B2 YRh (Pm-3m), (111) surface, ending in Y over Rh
functional: r2SCAN
WF: 2.59 eV

cubic NiCu₃ (No. 221), (110) surface, half a layer of NiCu termination above 2 Cu
functional: r2SCAN
WF: 4.47 eV

orthorhombic MgSi₂B₁₂ (No. 62), (101) surface, B termination above SiB₃, Mg, 2 B, 2 B, B, SiB₃, Mg, 3 B, Si, B, 2 B, 2 B, 3 B and Si
functional: r2SCAN
WF: 4.23 eV

hexagonal TiW₂AlC₂ (No. 194), (0001) surface, W termination above C
functional: r2SCAN
WF: 5.02 eV

cubic Ti₃Sn (No. 221), (111) surface, Ti₃Sn termination above Ti₃Sn
functional: r2SCAN
WF: 4.23 eV

orthorhombic ScTi₃N₄ (No. 65), (010) surface, Ti₂N₂ termination above ScTiN₂
functional: r2SCAN
WF: 2.85 eV

tetragonal BaIrGe₃ (No. 107), (001) surface, Ba termination above Ge
functional: r2SCAN
WF: 2.07 eV

tetragonal CeNiGa₆ (No. 123), (100) surface, CeNiGa₂ termination above 4 Ga
functional: r2SCAN
WF: 3.86 eV

CaVO3 (R-3c), (01-18) surface, ending in O over CaVO
functional: r2SCAN
WF: 4.37 eV

orthorhombic Zn₂NiO₄ (No. 74), (011) surface, 2 O (out of 3 O) termination above Zn
functional: r2SCAN
WF: 6.45 eV

CaAu5Zn (I-4m2), (110) surface, ending in Au over AuZn
functional: r2SCAN
WF: 4.82 eV

orthorhombic cobalt diselenide, (110) surface, Se termination above Se and 2 Co
functional: r2SCAN
WF: 5.70 eV

cubic perovskite strontium cobaltite (No. 221), (210) surface, O (out of CoO₂) termination above Sr (out of SrO) and CoO₂
functional: r2SCAN
WF: 4.68 eV

Ni4N (Pm-3m), (100) surface, ending in Ni2N over 2 Ni
functional: r2SCAN
WF: 5.06 eV

hexagonal Zr₆NiBi₂ (No. 189), (112̄0) surface, Zr termination above 2 Zr
functional: r2SCAN
WF: 3.77 eV

cubic La₃AlO (No. 221), (111) surface, La₃Al termination above O
functional: r²SCAN+rVV10
WF: 3.12 eV

ZrNbCo2 (P21/m), (001) surface, ending in Zr over Co
functional: r2SCAN
WF: 2.70 eV

D019 WCo₃ (No. 194), (101̄1) surface, 2 Co termination above WCo
functional: r2SCAN
WF: 4.67 eV

tetragonal Mn₅SiB₂ (No. 140), (101) surface, Mn termination above Si
functional: r2SCAN
WF: 3.92 eV

Mo2C (Pnnm), (100) surface, ending in 2 Mo over C
functional: r2SCAN
WF: 4.51 eV
expt.: Mo2C (phase not stated): work function 4.74 eV

tetragonal pentatitanium trisilicide (No. 140), (110) surface, Si termination above Ti₄Si₂
functional: r2SCAN
WF: 4.55 eV
expt.: Ti5Si3 (P63/mcm): work function 3.71 eV

hexagonal ZnWN₂ (No. 186), (101̄1) surface, W termination above Zn
functional: r2SCAN
WF: 4.11 eV

orthorhombic Sc₃InS (No. 62), (001) surface, Sc termination above S
functional: r2SCAN
WF: 3.27 eV

hexagonal Zr₉Mo₄O₃ (No. 194), (112̄0) surface, Mo termination above Zr₃Mo₂O
functional: r2SCAN
WF: 3.46 eV

hexagonal Sc₃NiAl₃Ge₂ (No. 189), (112̄0) surface, Al termination above 2 Sc
functional: r2SCAN
WF: 3.20 eV

tetragonal Ti₃Ni₄Sb₄ (No. 121), (001) surface, half a layer of Ni termination above TiSb₂
functional: r2SCAN
WF: 4.22 eV

Ta5B2P (I4/mcm), (110) surface, ending in Ta2P2 over 2 Ta
functional: r2SCAN
WF: 3.51 eV

hexagonal CaZn₅ (No. 191), (101̄0) surface, CaZn termination above Zn
functional: r2SCAN
WF: 3.14 eV

B2 ScCd (Pm-3m), (110) surface, ending in ScCd over ScCd
functional: r2SCAN
WF: 3.96 eV

tetragonal SrNi₂P₂ (No. 139), (103) surface, Ni termination above P
functional: r2SCAN
WF: 3.79 eV

AgMo₆S₈ Chevrel phase, (101̄1) surface, Ag termination above S
functional: r2SCAN
WF: 4.90 eV

hexagonal Yb₂Pb (No. 194), (0001) surface, Yb termination above YbPb
functional: r2SCAN
WF: 2.29 eV